Simulation summary

* KNaInAlF6 (space group F-43m): r²SCAN+rVV10 incompressibility 57 GPa
* LiSiAsTe (space group Pca21): r2SCAN incompressibility 34 GPa
* orthorhombic Cu5Ba2Si2 (space group Cmcm): r2SCAN incompressibility 61 GPa
* Ca3Lu2Ge5 (space group Cmcm): r2SCAN incompressibility 64 GPa